Q: What does HSE06 on r2SCAN geometries give for a Ga atom (bonded to 4 O; 2.97 Å from the defect) at interstitial H (charge -1; as H on metal; nearest metals Ga at 1.5 Å, Zn at 2.7 Å, Ga at 2.8 Å, Ga at 3.0 Å and In at 3.0 Å) in low-density amorphous InGaZnO₄ (5.24 g/cm³) (remark: such values missed their lab check; a learned potential made the glass; usually not the lowest form at this charge)?
A: The NQCC C_Q for Ga-71 is 26.2 MHz.